First-principles data

formula	space group	case	method	binding energy of the lowest Q = 0 exciton [eV]	E$_{opt}$ (first bright exciton) [eV]	RI at 589 nm (incl. excitons)
Ba3V2O8	R-3m	+2% biaxial strain in the (0001) plane, other dimensions held	G0W0+BSE	2.013	4.459	1.914